Calculated properties

| compound | symmetry | case | functional | result |
|---|---|---|---|---|
| CrTi2NbN4 | R3m | neutral N interstitial, 32-atom cell | DFT-HSE06 | largest on-site spin moment 2.459 μ_B |
| HfRuFeGa | F-43m | (110) surface, 8.6 Å film | DFT-r2SCAN | N(E) within ~0.2 eV of EF 0.592 states/eV per atom; electron spin polarization in an energy window around EF -42.12 %; largest on-site spin moment 2.805 μ_B |